| crystal | system | method | effective number of nearest neighbors of Sb | average bond length of Sb [angstrom] | effective number of nearest neighbors of Zr | average bond length of Zr [angstrom] | effective number of nearest neighbors of O | average bond length of O [angstrom] |
|---|---|---|---|---|---|---|---|---|
| polar o-ZrO<sub>2</sub> with 18.8% of the cations replaced by Sb and 4.69% of the O sites left vacant as compensation | stress-free, one quasi-random Zr26Sb6O61 cell | r²SCAN+rVV10 | 4.3 | 2.117 | 6.4 | 2.136 | 3.2 | 2.135 |